r²SCAN+D3(BJ) run on cubic Sc5CuS8 (space group F-43m), neutral V_{Sc} (6-fold site), 28-atom supercell, referenced to the pure elements finished: formation energy E_f = 8.62 eV
PBEsol run on InGa5P3Sb3 (space group P1), neutral In interstitial, 24-atom cell, from the pure elements (remark: doubtful) finished: formation energy E_f = 2.03 eV
HSE06 run on triclinic CsAg3Br6 (space group P1), neutral V_{Br} (site 6 of 6), 30-atom supercell, referenced to the pure elements (remark: doubtful: it includes the strain energy of another functional's geometry) finished: formation energy E_f = -0.02 eV
r²SCAN+rVV10 run on monoclinic Zr2TiGeO8 (space group C2/m), neutral V_{O} (next to 1 Ge and 2 Zr), 36-atom supercell, referenced to the pure elements finished: formation energy E_f = 4.67 eV